First-principles data

amorphous InGaZnO4, O atom (of a hydroxyl; neighbours Ga at 2.11 Å (which has 5 O), Zn at 2.11 Å (6 O), In at 2.19 Å (5 O); H at 0.969 Å; 0.97 Å from the defect) at interstitial H (charge +1; as a hydroxyl; nearest metals Ga at 2.6 Å, In at 2.6 Å, Zn at 2.6 Å, Zn at 2.9 Å and Ga at 3.2 Å) by LAK ΔSCF on r2SCAN geometries (remark: a learned potential made the glass; includes a lasting rearrangement of the glass; without the cell's charged background, about 0.2 eV higher per unit of positive charge) -> ΔBE(O 1s) relative to the O mean in the defect-free film 1.54 eV